Computed values

With DD-r2SCAN, we obtain for the Sn-vacancy pair (SnSi–VSi) in α-quartz silicon(IV) oxide (lowest-energy configuration for each charge state) (remark: depends on the cell's size; not checked against measurements) a lowest principal value of the elastic dipole (positive if it expands the crystal) (charge 0) of -14.2 eV, a middle principal value of the elastic dipole (positive if it expands the crystal) (charge 0) of 2.8 eV and a highest principal value of the elastic dipole (positive if it expands the crystal) (charge 0) of 5.5 eV. Calculations on the As-C pair (AsGa–CAs) in zincblende gallium monoarsenide in F-43m, cubic (lowest-energy configuration for each charge state) with r2SCAN yield a lowest principal value of the elastic dipole (positive if it expands the crystal) (charge -1, Fermi level at the valence band top) of -8.0 eV, a middle principal value of the elastic dipole (positive if it expands the crystal) (charge -1, Fermi level at the valence band top) of -8.0 eV and a highest principal value of the elastic dipole (positive if it expands the crystal) (charge -1, Fermi level at the valence band top) of -5.6 eV. Calculations on the S-Sc pair (SO–ScHf) in monoclinic hafnium(IV) oxide in P21/c, monoclinic (lowest-energy configuration for each charge state) with r2SCAN (remark: not checked against measurements) yield a lowest principal value of the elastic dipole (positive if it expands the crystal) (charge -1, Fermi level at the valence band top) of -1.8 eV, a middle principal value of the elastic dipole (positive if it expands the crystal) (charge -1, Fermi level at the valence band top) of 11.0 eV and a highest principal value of the elastic dipole (positive if it expands the crystal) (charge -1, Fermi level at the valence band top) of 21.6 eV. With r2SCAN, we obtain for B on Si's site next to Sc on Si's site in 4H-SiC in P63mc (in its lowest form at each charge) (remark: not checked against measurements) a lowest principal value of the elastic dipole (positive if it expands the crystal) (charge 0) of -12.4 eV, a middle principal value of the elastic dipole (positive if it expands the crystal) (charge 0) of 1.0 eV and a highest principal value of the elastic dipole (positive if it expands the crystal) (charge 0) of 11.3 eV. With DD-r2SCAN, we obtain for Mg on Ga's site next to Sn on Ga's site in beta-Ga2O3 in C2/m (in its lowest form at each charge) (remark: not checked against measurements) a lowest principal value of the elastic dipole (positive if it expands the crystal) (charge 0) of 9.4 eV, a middle principal value of the elastic dipole (positive if it expands the crystal) (charge 0) of 11.0 eV and a highest principal value of the elastic dipole (positive if it expands the crystal) (charge 0) of 11.8 eV. Calculations on Ge on Y's site next to Si on Y's site in cubic Y2O3 in Ia-3 (in its lowest form at each charge) with r2SCAN (remark: not checked against measurements) yield a lowest principal value of the elastic dipole (positive if it expands the crystal) (charge 0) of -12.6 eV, a middle principal value of the elastic dipole (positive if it expands the crystal) (charge 0) of -6.8 eV and a highest principal value of the elastic dipole (positive if it expands the crystal) (charge 0) of -5.7 eV. Calculations on Y on Zr's site next to Y on Zr's site in HfZrO4 in Pc (an ordered alloy, in its lowest form at each charge) with r2SCAN (remark: not checked against measurements) yield a lowest principal value of the elastic dipole (positive if it expands the crystal) (charge 0) of 10.8 eV, a middle principal value of the elastic dipole (positive if it expands the crystal) (charge 0) of 26.7 eV and a highest principal value of the elastic dipole (positive if it expands the crystal) (charge 0) of 31.1 eV. Calculations on the Mg-Zr pair (MgAl–ZrAl) in wurtzite aluminium nitride in P63mc, hexagonal (lowest-energy configuration for each charge state) with HSE06 (remark: not checked against measurements) yield a lowest principal value of the elastic dipole (positive if it expands the crystal) (charge +1, Fermi level at the valence band top) of 16.0 eV, a middle principal value of the elastic dipole (positive if it expands the crystal) (charge +1, Fermi level at the valence band top) of 18.9 eV and a highest principal value of the elastic dipole (positive if it expands the crystal) (charge +1, Fermi level at the valence band top) of 19.0 eV. Calculations on the Ge-O pair (Ge_Al–O_i) in alpha-aluminum(III) oxide (lowest-energy configuration for each charge state) with DD-r2SCAN (remark: not checked against measurements) yield a lowest principal value of the elastic dipole (positive if it expands the crystal) (charge -1, Fermi level at the valence band top) of 6.6 eV, a middle principal value of the elastic dipole (positive if it expands the crystal) (charge -1, Fermi level at the valence band top) of 21.6 eV and a highest principal value of the elastic dipole (positive if it expands the crystal) (charge -1, Fermi level at the valence band top) of 24.6 eV.